Simulation summary

We ran r2SCAN+rVV10 on the (100) CsTbZnSe₃ surface (Cmcm) (atoms: as cut) (remark: 4f levels left out) and found that its ionisation potential from a semi-local functional is 4.81 eV and its electron affinity χ from a semilocal functional is 2.31 eV.

We ran r2SCAN+rVV10 on the (001) RbSmGeSe₄ surface (P2₁2₁2₁) (atoms: as cut) (remark: 4f levels left out) and found that its ionisation potential from a semi-local functional is 3.42 eV and its electron affinity χ from a semilocal functional is 1.48 eV.

When the (100) surface of Ti3SnO8 (Cmmm) (against: GaAs) is calculated with DFT-r2SCAN (remark: about 0.5 eV more on a face of like energy), the ionisation potential from a semi-local functional is 7.27 eV and the electron affinity χ from a semilocal functional is 5.09 eV.

When the (001) LiCuSe₂ surface (P2₁/c) is calculated with r2SCAN+rVV10, the ionisation potential from a semi-local functional is 4.45 eV and the electron affinity χ from a semilocal functional is 3.83 eV.

When the (130) surface of RbBiZnTe3 (Cmcm) is calculated with r2SCAN+rVV10, the ionisation potential from a semi-local functional is 4.65 eV and the electron affinity χ from a semilocal functional is 4.05 eV.

When the (110) surface of chalcopyrite CuAlS2 (I-42d) (atoms: as cut) is calculated with r2SCAN+rVV10, the ionisation potential from a semi-local functional is 4.95 eV and the electron affinity χ from a semilocal functional is 2.72 eV.

When the (001) HoBiSe₃ surface (Pnma) is calculated with r2SCAN+rVV10 (remark: 4f levels left out), the ionisation potential from a semi-local functional is 5.83 eV and the electron affinity χ from a semilocal functional is 4.54 eV.

We ran r2SCAN+rVV10 on the (010) surface of BiAuMo2O8 (C2/m) and found that its ionisation potential from a semi-local functional is 5.24 eV and its electron affinity χ from a semilocal functional is 3.21 eV.

We ran DFT-r2SCAN on the (01-12) BaZnO₂ surface (P3₁21) (remark: about 1.0 eV less on a face of like energy) and found that its ionisation potential from a semi-local functional is 5.07 eV and its electron affinity χ from a semilocal functional is 2.22 eV.

We ran DFT-r2SCAN on the (310) Ba₃SrTi₄O₁₂ surface (I4mm) (remark: a learned potential puts a cut that couldn't be used 0.13 J/m² lower) and found that its ionisation potential from a semi-local functional is 5.70 eV and its electron affinity χ from a semilocal functional is 3.45 eV.

When the (10-1) MgSiO₃ surface (C2/c) (atoms: as cut, against: GaN) is calculated with DFT-r2SCAN, the ionisation potential from a semi-local functional is 9.74 eV and the electron affinity χ from a semilocal functional is 4.72 eV.

We ran r2SCAN+rVV10 on the (010) surface of MgTe2O5 (Pbcn) and found that its ionisation potential from a semi-local functional is 6.04 eV and its electron affinity χ from a semilocal functional is 3.35 eV.

We ran r2SCAN+rVV10 on the (20-1) K₂WO₄ surface (C2/m) (atoms: as cut, against: water) and found that its ionisation potential from a semi-local functional is 4.60 eV and its electron affinity χ from a semilocal functional is -0.59 eV.

We ran r2SCAN+rVV10 on the (110) Y₃Si₆N₁₁ surface (P4bm) (atoms: as cut) (remark: from the mean of two faces 1.8 eV apart) and found that its ionisation potential from a semi-local functional is 5.38 eV and its electron affinity χ from a semilocal functional is 1.93 eV.

When the (110) surface of Nb2MoO6 (P42/mnm) (against: Si) is calculated with r2SCAN+rVV10, the ionisation potential from a semi-local functional is 4.76 eV and the electron affinity χ from a semilocal functional is 4.64 eV.

When the (110) ZnGa₂GeN₄ surface (Pmn2₁) is calculated with r2SCAN+rVV10, the ionisation potential from a semi-local functional is 6.04 eV and the electron affinity χ from a semilocal functional is 3.72 eV.

We ran r2SCAN+rVV10 on the (010) Ag₂SnTeS₂ surface (Imm2) and found that its ionisation potential from a semi-local functional is 5.31 eV and its electron affinity χ from a semilocal functional is 4.96 eV.

When the (31-1) surface of SrAl4O7 (C2/c) is calculated with r2SCAN+rVV10 (remark: about 0.4 eV less on a face of like energy), the ionisation potential from a semi-local functional is 7.26 eV and the electron affinity χ from a semilocal functional is 2.84 eV.

We ran r2SCAN+rVV10 on the (010) In₃AsTe₃ surface (Cm) (atoms: as cut) and found that its ionisation potential from a semi-local functional is 4.56 eV and its electron affinity χ from a semilocal functional is 4.45 eV.

We ran DFT-r2SCAN on the (100) surface of BaTa2O6 (Pbam) (against: InP) and found that its ionisation potential from a semi-local functional is 6.36 eV and its electron affinity χ from a semilocal functional is 2.89 eV.

When the (101) Ca₃Ga₂N₄ surface (C2/c) (against: water) is calculated with r2SCAN+rVV10, the ionisation potential from a semi-local functional is 3.25 eV and the electron affinity χ from a semilocal functional is 0.69 eV.

We ran r2SCAN+rVV10 on the (110) surface of MgTe (F-43m) (atoms: as cut) and found that its ionisation potential from a semi-local functional is 5.27 eV and its electron affinity χ from a semilocal functional is 2.18 eV.

When the (001) BaSrMgWO₆ surface (P4/nmm) is calculated with DFT-r2SCAN (remark: from the mean of two faces 2.0 eV apart; about 1.6 eV less on a face of like energy), the ionisation potential from a semi-local functional is 5.20 eV and the electron affinity χ from a semilocal functional is 1.82 eV.

When the (100) Ti₃GeO₈ surface (Cmmm) is calculated with r2SCAN+rVV10, the ionisation potential from a semi-local functional is 7.57 eV and the electron affinity χ from a semilocal functional is 5.62 eV.